Calculated properties

At the PBEsol level, ordered Hf0.5Zr0.5GeSiN4 (Pm, monoclinic) (remark: doubtful: it includes the strain energy of another functional's geometry) shows an excess enthalpy over a mechanical mixture of Pm HfGe3Si2N8 and Pm HfZr3Si2N8 of 13.54 meV per atom.